First-principles data

rVV10 gives InAlGa₂TeSe₃ (Cm) a calculated Eg of 0.27 eV. OFR2 gives Mg₂ZnCdTe₄ (Pm) a mean atomic volume of 31.9 Å³/atom. r2SCAN predicts that TlVBr₆ (C2/m) has a mean Tl-site bond distance (CN = 10) of 3.602 Å. PET-MAD-S 1.6 (machine-learned potential) gives WAl₅ (R32) (+2.4% strain applied along the [11̄00] axis) a lowest optical phonon frequency at Γ (imaginary shown as negative) of 145.6 1/cm.